Simulation summary

r2SCAN+DMFT at 600 K with no U on the anions, paramagnetic, from the conductivity under 0.5 eV gives Ti3TaO8 [P-4m2] (double counting: following, bands: r2scan, kelvin: 600, wavelength: 633) a plasma energy of the conductivity under 0.5 eV by DMFT of 2.22 eV. r2SCAN+DMFT at 600 K with a fixed double counting, paramagnetic, from the conductivity under 0.5 eV gives YFeB4 [Pbam] (double counting: fixed, bands: r2scan, kelvin: 600, wavelength: 5000) a plasma energy of the conductivity under 0.5 eV by DMFT of 3.21 eV. r2SCAN+DMFT at 600 K with a fixed double counting, paramagnetic, from the conductivity under 0.5 eV gives BaMn2Ge2 [I4/mmm] (double counting: fixed, bands: r2scan, kelvin: 600, wavelength: 5000) a plasma energy of the conductivity under 0.5 eV by DMFT of 2.54 eV. r2SCAN+DMFT at 600 K with no U on the anions, paramagnetic, from the conductivity under 0.5 eV gives LiTi2O4 spinel (double counting: following, bands: r2scan, kelvin: 600, wavelength: 5000) a plasma energy of the conductivity under 0.5 eV by DMFT of 2.20 eV. r2SCAN+DMFT at 600 K with no U on the anions, paramagnetic, from the conductivity under 0.5 eV gives Mg7Ti9N16 [P-42m] a plasma energy of the conductivity under 0.5 eV by DMFT of 2.88 eV. r2SCAN+DMFT at 600 K with no U on the anions and a fixed double counting, paramagnetic, from the conductivity under 0.5 eV predicts that Mn2HTe [P2_1] (double counting: fixed, bands: r2scan, kelvin: 600, wavelength: 5000) has a plasma energy of the conductivity under 0.5 eV by DMFT of 2.00 eV. r2SCAN+DMFT at 600 K with no U on the anions and a fixed double counting, paramagnetic, from the conductivity under 0.5 eV predicts that Ti2N2F [I4/mmm] (double counting: fixed, bands: r2scan, kelvin: 600, wavelength: 633) has a plasma energy of the conductivity under 0.5 eV by DMFT of 3.99 eV. r2SCAN+DMFT at 600 K with no U on the anions and a fixed double counting, paramagnetic, from the conductivity under 0.5 eV predicts that LiMgMn2GeAs [P4mm] (double counting: fixed, bands: r2scan, kelvin: 600, wavelength: 5000) has a plasma energy of the conductivity under 0.5 eV by DMFT of 2.48 eV. r2SCAN+DMFT at 600 K with no U on the anions, paramagnetic, from the conductivity under 0.5 eV gives Hf2Ti2N5 [Cmcm] (double counting: following, bands: r2scan, kelvin: 600, wavelength: 5000) a plasma energy of the conductivity under 0.5 eV by DMFT of 2.90 eV. r2SCAN+DMFT at 600 K with no U on the anions and no 4f levels on trivalent Ce, paramagnetic, from the conductivity under 0.5 eV predicts that CeTiN2 [C2/m] has a plasma energy of the conductivity under 0.5 eV by DMFT of 3.00 eV. r2SCAN+DMFT at 600 K with no U on the anions and a fixed double counting, paramagnetic, from the conductivity under 0.5 eV gives Mn2NSe [Cmcm] (double counting: fixed, bands: r2scan, kelvin: 600, wavelength: 5000) a plasma energy of the conductivity under 0.5 eV by DMFT of 2.34 eV. r2SCAN+DMFT at 600 K with no U on the anions, paramagnetic, from the conductivity under 0.5 eV predicts that Sc5Ti3N8 [R-3m] has a plasma energy of the conductivity under 0.5 eV by DMFT of 5.11 eV. r2SCAN+DMFT at 600 K with U = 8 eV, J = 1.1 eV and a fixed double counting, paramagnetic, from the conductivity under 0.5 eV predicts that L10 MnPd [P4/mmm] (u: 8.0, j: 1.1, double counting: fixed, bands: r2scan, kelvin: 600, wavelength: 5000) has a plasma energy of the conductivity under 0.5 eV by DMFT of 4.06 eV. r2SCAN+DMFT at 600 K with a fixed double counting, paramagnetic, from the conductivity under 0.5 eV predicts that KCo2Ge2 [I4/mmm] (double counting: fixed, bands: r2scan, kelvin: 600, wavelength: 5000) has a plasma energy of the conductivity under 0.5 eV by DMFT of 3.10 eV. r2SCAN+DMFT at 600 K with no U on the anions, paramagnetic, from the conductivity under 0.5 eV gives Ni3MnSc4O12 [P-1] (double counting: following, bands: r2scan, kelvin: 600, wavelength: 633) (remark: as a metal, which may be false) a plasma energy of the conductivity under 0.5 eV by DMFT of 1.21 eV. r2SCAN+DMFT at 600 K with no U on the anions and a fixed double counting, paramagnetic, from the conductivity under 0.5 eV gives KCo2S2 [I4/mmm] (double counting: fixed, bands: r2scan, kelvin: 600, wavelength: 5000) a plasma energy of the conductivity under 0.5 eV by DMFT of 2.75 eV. r2SCAN+DMFT at 600 K with no U on the anions, paramagnetic, from the conductivity under 0.5 eV predicts that MgTi2N3 [Immm] (double counting: following, bands: r2scan, kelvin: 600, wavelength: 633) has a plasma energy of the conductivity under 0.5 eV by DMFT of 4.40 eV. r2SCAN+DMFT at 600 K with a fixed double counting, paramagnetic, from the conductivity under 0.5 eV predicts that MnFe2Ge2 [Pmma] has a plasma energy of the conductivity under 0.5 eV by DMFT of 3.86 eV. r2SCAN+DMFT at 600 K with a fixed double counting, paramagnetic, from the conductivity under 0.5 eV gives MnFeB6 [Cm] (double counting: fixed, bands: r2scan, kelvin: 600, wavelength: 5000) a plasma energy of the conductivity under 0.5 eV by DMFT of 3.25 eV. r2SCAN+DMFT at 600 K with no U on the anions and a fixed double counting, paramagnetic, from the conductivity under 0.5 eV predicts that Li2Mn2GeAs [P4mm] (double counting: fixed, bands: r2scan, kelvin: 600, wavelength: 5000) has a plasma energy of the conductivity under 0.5 eV by DMFT of 2.58 eV. r2SCAN+DMFT at 600 K with J = 0.1 eV and no U on the anions, paramagnetic, from the conductivity under 0.5 eV predicts that YTi3O6 [Ia-3] (j: 0.1, double counting: following, bands: r2scan, kelvin: 600, wavelength: 633) (remark: as a metal, which may be false) has a plasma energy of the conductivity under 0.5 eV by DMFT of 2.00 eV. r2SCAN+DMFT at 600 K with no U on the anions, paramagnetic, from the conductivity under 0.5 eV predicts that LiNi12O13 [R-3] (double counting: following, bands: r2scan, kelvin: 600, wavelength: 5000) has a plasma energy of the conductivity under 0.5 eV by DMFT of 1.61 eV. r2SCAN+DMFT at 600 K with no U on the anions, paramagnetic, from the conductivity under 0.5 eV gives RuIr2O6 [P42/mnm] (double counting: following, bands: r2scan, kelvin: 600, wavelength: 633) a plasma energy of the conductivity under 0.5 eV by DMFT of 3.90 eV. r2SCAN+DMFT at 600 K with no U on the anions, paramagnetic, from the conductivity under 0.5 eV gives Mg4Ni6Ge2AsO16 [R3m] (double counting: following, bands: r2scan, kelvin: 600, wavelength: 5000) a plasma energy of the conductivity under 0.5 eV by DMFT of 1.93 eV.